Computed values

r²SCAN+rVV10 run on YBi2O3Cl3 (001) surface [P21/m] finished: ionization energy = 7.6 eV